Q: What does r²SCAN give for the Cu(111)–Rh(111) junction of two fcc metals (lowest in energy among 3 small supercells, in bottom-up order, commensurate at 13:12 surface cells, at most 1.1% strain, 16° relative rotation of close-packed rows, roughly 25% of atoms randomly interchanged between the two interfacial monolayers) (remark: the mixing is imposed, and needn't be stable)?
A: The smallest nearest-neighbour Cu–Rh separation between the lower copper and upper rhodium crystals is 2.46 Å.